Calculated properties

r²SCAN run on Sc3Zn2Al4 (space group C2/m) finished: per-atom electron population of the occupied Sc(3d) states = 2.0, E_F-referenced center of mass of the occupied Sc 3d partial DOS = -1.62 eV, per-atom electron population of the occupied Zn(3d) states = 9.9, E_F-referenced center of mass of the occupied Zn 3d partial DOS = -7.53 eV, per-atom electron population of the occupied Al(3p) states = 2.7, E_F-referenced center of mass of the occupied Al 3p partial DOS = -2.83 eV
r2SCAN+U run on Cd2Fe(PO4)2 (space group P-1) finished: per-atom electron population of the occupied O(2p) states = 5.1, occupied O 2p band centre relative to the VBM = -3.95 eV
r2SCAN+U run on Mn6O5F7 (space group P1) finished: per-atom electron population of the occupied Mn(3d) states = 4.9, E_F-referenced center of mass of the occupied Mn 3d partial DOS = -4.22 eV, per-atom electron population of the occupied O(2p) states = 5.1, E_F-referenced center of mass of the occupied O 2p partial DOS = -3.85 eV, per-atom electron population of the occupied F(2p) states = 5.7, E_F-referenced center of mass of the occupied F 2p partial DOS = -5.89 eV
r²SCAN run on Mg2HfO4 (space group C2/m) finished: per-atom electron population of the occupied Hf(5d) states = 1.7, occupied Hf 5d band centre relative to the VBM = -3.00 eV, per-atom electron population of the occupied O(2p) states = 5.2, occupied O 2p band centre relative to the VBM = -1.91 eV
r²SCAN run on La2Pd2GeAs (space group P-6m2) finished: per-atom electron population of the occupied La(5d) states = 1.9, E_F-referenced center of mass of the occupied La 5d partial DOS = -2.36 eV, per-atom electron population of the occupied La(4f) states = 0.2, E_F-referenced center of mass of the occupied La 4f partial DOS = -1.56 eV, per-atom electron population of the occupied Pd(4d) states = 9.2, E_F-referenced center of mass of the occupied Pd 4d partial DOS = -3.10 eV
r2SCAN+rVV10 run on Cs3BiO3 (space group P2_13) finished: per-atom electron population of the occupied O(2p) states = 5.2, occupied O 2p band centre relative to the VBM = -1.04 eV
r²SCAN run on Mg5TiAu6 (space group Immm) finished: per-atom electron population of the occupied Ti(3d) states = 3.0, E_F-referenced center of mass of the occupied Ti 3d partial DOS = -2.08 eV, per-atom electron population of the occupied Au(5d) states = 9.8, E_F-referenced center of mass of the occupied Au 5d partial DOS = -5.12 eV
r2SCAN+rVV10 run on Ti2IrTe6 (space group C2/m) finished: per-atom electron population of the occupied Ti(3d) states = 2.8, E_F-referenced center of mass of the occupied Ti 3d partial DOS = -2.39 eV, per-atom electron population of the occupied Ir(5d) states = 8.1, E_F-referenced center of mass of the occupied Ir 5d partial DOS = -3.20 eV, per-atom electron population of the occupied Te(5s) states = 1.9, E_F-referenced center of mass of the occupied Te 5s partial DOS = -11.46 eV
r²SCAN run on Rb2SrPuO6 (space group Fm-3m) finished: per-atom electron population of the occupied Rb(4p) states = 5.9, occupied Rb 4p band centre relative to the VBM = -8.93 eV, per-atom electron population of the occupied Pu(6d) states = 1.7, occupied Pu 6d band centre relative to the VBM = -2.91 eV, per-atom electron population of the occupied Pu(5f) states = 4.7, occupied Pu 5f band centre relative to the VBM = -2.13 eV
r2SCAN+U run on Fe10O9F11 (space group P1) finished: per-atom electron population of the occupied Fe(3d) states = 5.7, occupied Fe 3d band centre relative to the VBM = -6.53 eV, per-atom electron population of the occupied O(2p) states = 5.2, occupied O 2p band centre relative to the VBM = -3.68 eV, per-atom electron population of the occupied F(2p) states = 5.7, occupied F 2p band centre relative to the VBM = -5.67 eV
r²SCAN run on PuPd6Hg (space group P4/mmm) finished: per-atom electron population of the occupied Pu(6d) states = 2.7, E_F-referenced center of mass of the occupied Pu 6d partial DOS = -3.08 eV, per-atom electron population of the occupied Pu(5f) states = 5.0, E_F-referenced center of mass of the occupied Pu 5f partial DOS = -1.89 eV, per-atom electron population of the occupied Pd(4d) states = 9.3, E_F-referenced center of mass of the occupied Pd 4d partial DOS = -2.54 eV
r2SCAN+rVV10 run on Cs2NaInP2 (space group Ibam) finished: per-atom electron population of the occupied Cs(5p) states = 5.9, occupied Cs 5p band centre relative to the VBM = -9.48 eV, per-atom electron population of the occupied In(5s) states = 1.0, occupied In 5s band centre relative to the VBM = -5.49 eV, per-atom electron population of the occupied In(5p) states = 1.8, per-atom electron population of the occupied P(3p) states = 4.4
r²SCAN run on Nb3GaN (space group Cmcm) finished: per-atom electron population of the occupied Nb(4d) states = 4.0, E_F-referenced center of mass of the occupied Nb 4d partial DOS = -2.72 eV, per-atom electron population of the occupied Ga(4s) states = 1.0, E_F-referenced center of mass of the occupied Ga 4s partial DOS = -7.41 eV, per-atom electron population of the occupied Ga(4p) states = 2.3, E_F-referenced center of mass of the occupied Ga 4p partial DOS = -2.94 eV
r²SCAN run on Ta2SnB (space group P6_3/mmc) finished: per-atom electron population of the occupied B(2p) states = 2.6, E_F-referenced center of mass of the occupied B 2p partial DOS = -3.65 eV
r2SCAN+rVV10 run on Fr2SiS4 (space group C2/m) finished: per-atom electron population of the occupied Si(3p) states = 2.2, per-atom electron population of the occupied S(3p) states = 4.7, occupied S 3p band centre relative to the VBM = -1.99 eV
r2SCAN+U+rVV10 run on CsCu2MoBr8 (space group C2/m) finished: per-atom electron population of the occupied Cs(5p) states = 6.0, E_F-referenced center of mass of the occupied Cs 5p partial DOS = -7.14 eV, per-atom electron population of the occupied Cu(3d) states = 9.5, E_F-referenced center of mass of the occupied Cu 3d partial DOS = -2.28 eV, per-atom electron population of the occupied Mo(4d) states = 4.6, E_F-referenced center of mass of the occupied Mo 4d partial DOS = -3.10 eV
r2SCAN+rVV10 run on CuAu2GeTe4 (space group I-4) finished: per-atom electron population of the occupied Ge(4p) states = 2.4, per-atom electron population of the occupied Te(5s) states = 1.8, E_F-referenced center of mass of the occupied Te 5s partial DOS = -11.73 eV, per-atom electron population of the occupied Te(5p) states = 4.4, E_F-referenced center of mass of the occupied Te 5p partial DOS = -3.30 eV
r²SCAN run on TiMoAs (space group P-62m) finished: per-atom electron population of the occupied As(4p) states = 3.6, E_F-referenced center of mass of the occupied As 4p partial DOS = -4.63 eV
r²SCAN run on Y3IrAgAuIn3 (space group P-6) finished: per-atom electron population of the occupied Au(5d) states = 9.6, E_F-referenced center of mass of the occupied Au 5d partial DOS = -4.89 eV, per-atom electron population of the occupied In(5s) states = 1.2, E_F-referenced center of mass of the occupied In 5s partial DOS = -5.92 eV, per-atom electron population of the occupied In(5p) states = 2.4, E_F-referenced center of mass of the occupied In 5p partial DOS = -2.53 eV
r2SCAN+rVV10 run on C15H13F (space group Cc) finished: per-atom electron population of the occupied C(2p) states = 2.9, occupied C 2p band centre relative to the VBM = -4.64 eV, per-atom electron population of the occupied H(1s) states = 0.7, occupied H 1s band centre relative to the VBM = -5.57 eV, per-atom electron population of the occupied F(2p) states = 5.3, occupied F 2p band centre relative to the VBM = -5.90 eV
r²SCAN run on BaMgZn2Ga (space group Imm2) finished: per-atom electron population of the occupied Ba(5p) states = 6.0, E_F-referenced center of mass of the occupied Ba 5p partial DOS = -13.47 eV, per-atom electron population of the occupied Zn(3d) states = 10, E_F-referenced center of mass of the occupied Zn 3d partial DOS = -7.19 eV, per-atom electron population of the occupied Ga(4s) states = 1.7, E_F-referenced center of mass of the occupied Ga 4s partial DOS = -5.93 eV
r²SCAN run on Ca4PdAu (space group C2/c) finished: per-atom electron population of the occupied Pd(4d) states = 9.7, E_F-referenced center of mass of the occupied Pd 4d partial DOS = -3.05 eV, per-atom electron population of the occupied Au(5d) states = 9.9, E_F-referenced center of mass of the occupied Au 5d partial DOS = -4.84 eV
r²SCAN run on half-Heusler ZrCoSb finished: per-atom electron population of the occupied Zr(4d) states = 3.2, occupied Zr 4d band centre relative to the VBM = -1.90 eV, per-atom electron population of the occupied Co(3d) states = 8.1, occupied Co 3d band centre relative to the VBM = -1.10 eV, per-atom electron population of the occupied Sb(5s) states = 1.5, occupied Sb 5s band centre relative to the VBM = -9.82 eV
r2SCAN+rVV10 run on C20H14F4I2N2O4 (space group P-1) finished: per-atom electron population of the occupied N(2p) states = 3.6, occupied N 2p band centre relative to the VBM = -3.95 eV, per-atom electron population of the occupied I(5p) states = 4.8, occupied I 5p band centre relative to the VBM = -1.57 eV, per-atom electron population of the occupied F(2p) states = 5.2, occupied F 2p band centre relative to the VBM = -6.37 eV
r2SCAN+rVV10 run on KSrInTe3 (space group Cmcm) finished: per-atom electron population of the occupied K(3p) states = 6.0, occupied K 3p band centre relative to the VBM = -13.88 eV, per-atom electron population of the occupied In(5s) states = 1.1, occupied In 5s band centre relative to the VBM = -5.85 eV, per-atom electron population of the occupied In(5p) states = 1.9, per-atom electron population of the occupied Te(5s) states = 1.8
r²SCAN run on ordered SrPt2Sn0.5Si1.5 (space group P-4m2) finished: per-atom electron population of the occupied Pt(5d) states = 9.1, E_F-referenced center of mass of the occupied Pt 5d partial DOS = -3.94 eV, per-atom electron population of the occupied Sn(5s) states = 1.4, E_F-referenced center of mass of the occupied Sn 5s partial DOS = -8.03 eV, per-atom electron population of the occupied Sn(5p) states = 2.8, E_F-referenced center of mass of the occupied Sn 5p partial DOS = -3.72 eV
r²SCAN run on ordered CuTe0.25Se0.75 (space group Pmn2_1) finished: per-atom electron population of the occupied Cu(3d) states = 9.6, E_F-referenced center of mass of the occupied Cu 3d partial DOS = -2.64 eV, per-atom electron population of the occupied Te(5s) states = 1.8, E_F-referenced center of mass of the occupied Te 5s partial DOS = -11.36 eV, per-atom electron population of the occupied Te(5p) states = 4.4, E_F-referenced center of mass of the occupied Te 5p partial DOS = -2.79 eV
r²SCAN run on CoInSn4 (space group C2/c) finished: per-atom electron population of the occupied Co(3d) states = 8.0, E_F-referenced center of mass of the occupied Co 3d partial DOS = -1.89 eV, per-atom electron population of the occupied In(5s) states = 1.3, E_F-referenced center of mass of the occupied In 5s partial DOS = -4.82 eV, per-atom electron population of the occupied In(5p) states = 1.8, E_F-referenced center of mass of the occupied In 5p partial DOS = -4.04 eV
r2SCAN+U+rVV10 run on NiCo3O8 (space group R-3m) finished: per-atom electron population of the occupied Ni(3d) states = 7.9, occupied Ni 3d band centre relative to the VBM = -3.59 eV, per-atom electron population of the occupied Co(3d) states = 6.9, occupied Co 3d band centre relative to the VBM = -3.52 eV, per-atom electron population of the occupied O(2p) states = 4.8, occupied O 2p band centre relative to the VBM = -3.00 eV
r2SCAN+U run on BaCeCl4 (space group C2/c) finished: per-atom electron population of the occupied Ba(5p) states = 5.7, occupied Ba 5p band centre relative to the VBM = -15.43 eV, per-atom electron population of the occupied Ce(5d) states = 1.5, occupied Ce 5d band centre relative to the VBM = -4.19 eV, per-atom electron population of the occupied Ce(4f) states = 1.3, occupied Ce 4f band centre relative to the VBM = -0.99 eV
r²SCAN run on InRhO3 perovskite finished: per-atom electron population of the occupied O(2p) states = 4.9, occupied O 2p band centre relative to the VBM = -4.46 eV
r2SCAN+rVV10 run on BaMg2As2 (space group Fddd) finished: per-atom electron population of the occupied Ba(5p) states = 6.0, occupied Ba 5p band centre relative to the VBM = -13.43 eV, per-atom electron population of the occupied As(4s) states = 1.8, occupied As 4s band centre relative to the VBM = -9.82 eV, per-atom electron population of the occupied As(4p) states = 5.0, occupied As 4p band centre relative to the VBM = -1.69 eV